{"compound": "zincblende GeSi", "system": "Si-site vacancy paired with B at the Si position, ordered alloy, q = 0, point group Cs", "method": "RPBE at r2SCAN's lattice", "remark": "the cell may be too small; may depend on the cell's size and k-points", "interatomic distance d_B–Ge from the defect B, averaged over 4 adjacent Ge atoms [Å]": 2.137}